Simulation summary

compound; symmetry; system; measured; functional; result
MgMn2NiB2; P6422; -; -; DFT-PBE; magnetization M 0.80 μB per atom
wurtzite AlN; P63mc; +0.5% biaxial strain in the (10-10) plane; "unstrained AlN (hexagonal, P63mc): density 3.25 g/cm³ (293 K); unstrained AlN (wurtzite, P63mc): a = 3.11, c = 4.97 Å"; DFT-PBE; "c-axis lattice parameter 5.042 Å; theoretical density 3.179 g/cm³; average distance from each atom to its closest neighbor 1.904 Å; shortest Al–neighbor distance in the first coordination shell 1.904 Å; first-shell Al bond distance (max.) 1.920 Å; strain perpendicular to the (10-10) plane -0.297 %"
FeO6Sr2Ti; Fm-3m, #225; -; -; DFT-PBEsol; magnetization M 0.20 μB per atom
Ge2HfO8Zr; Pmm2, #25; -; -; DFT-PBEsol; "theoretical density 7.172 g/cm³; average distance from each atom to its closest neighbor 1.943 Å; lattice parameter a 3.439 Å; length of lattice vector b 6.827 Å; c-axis lattice parameter 5.355 Å; ⟨d_NN⟩ (Ge site, 4-fold coordination) 1.916 Å"